We ran r2SCAN on MnCoP2 (Pmc2_1, #26) and found that its plasma frequency ωp is 1.49 eV, its r.m.s. Fermi speed is 1.67 ×10⁵ m/s, its ρ0 × λ is 40.9 ×10⁻¹⁶ Ω m², its smallest principal plasma frequency is 1.22 eV, its maximum Drude plasma frequency is 1.67 eV and its resistivity scaling figure of merit ρλ for the best axis is 32.7 ×10⁻¹⁶ Ω m².
When U4Ru7Ge6 (Im-3m, #229) is calculated with r2SCAN, the plasma frequency ωp is 2.34 eV, the r.m.s. Fermi speed is 1.77 ×10⁵ m/s, the ρ0 × λ is 20.7 ×10⁻¹⁶ Ω m² and the transport spin polarisation is -46 %.
We ran r2SCAN on Sr2PdIn7 (P-4m2, #115) and found that its plasma frequency ωp is 4.41 eV, its r.m.s. Fermi speed is 7.82 ×10⁵ m/s, its ρ0 × λ is 20.7 ×10⁻¹⁶ Ω m², its smallest principal plasma frequency is 3.29 eV, its maximum Drude plasma frequency is 4.88 eV and its resistivity scaling figure of merit ρλ for the best axis is 17.3 ×10⁻¹⁶ Ω m².
We ran r²SCAN+rVV10 on Ba4Pt (P2/m, #10) and found that its plasma frequency ωp is 1.91 eV, its r.m.s. Fermi speed is 3.89 ×10⁵ m/s, its ρ0 × λ is 55.3 ×10⁻¹⁶ Ω m², its smallest principal plasma frequency is 1.55 eV, its maximum Drude plasma frequency is 2.25 eV and its resistivity scaling figure of merit ρλ for the best axis is 39.7 ×10⁻¹⁶ Ω m².